Simulation summary

Task: estimate the DFT-r2SCAN result for arsenic replacing selenium (As_Se) (site 2 of 2) in Mg2SeTe [#8] (on 1 of 12 sublattice sites).
Answer: net spin magnetic moment per cell 1 Bohr magnetons and largest local spin magnetic moment μ_spin 0.429 Bohr magnetons

Task: estimate the PBEsol+U result for niobium replacing silicon (Nb_Si) (6-fold site) in benitoite-type BaSi4O9 (on 1 of 8 sublattice sites).
Answer: net spin magnetic moment per cell 0.996 Bohr magnetons and largest local spin magnetic moment μ_spin 0.801 Bohr magnetons